Simulation summary

Formula  Space group  System  Method  Remark  low-frequency dielectric constant
Ga3AlP4  Pm  -  DFT (PBEsol)  -  12
CsCdCl2Br  P4/mmm  -  DFT (PBEsol)  doubtful  14
AlNaRbCsH6  F-43m  -  DFT (PBEsol)  -  9
ordered Cd0.25Zn0.75S0.75Se0.25  R3m  -  DFT (PBEsol)  -  10
Rb4HCl2Br  P2/m  -  DFT (PBEsol)  -  8
ordered Ta0.5Nb0.5CoSi  P-4m2  (001) in-plane biaxial strain of -1.5%  DFT (PBEsol)  doubtful  31
PbZrO4  I-4m2  -  DFT (PBEsol)  -  14
AgPN2  I-42d  under 12 GPa  r2SCAN meta-GGA  -  10
RhCaO6I  P312  -  DFT (PBEsol)  -  11
lanthanum sulfofluoride  P-6m2  -  DFT (PBEsol)  -  19
GaCs2Cl5  I4mm  -  r²SCAN+D3(BJ)-ATM  -  5
ordered In0.4Al0.6As0.6P0.4  R3m  (0001) in-plane biaxial strain of -0.5%  DFT (PBEsol)  -  12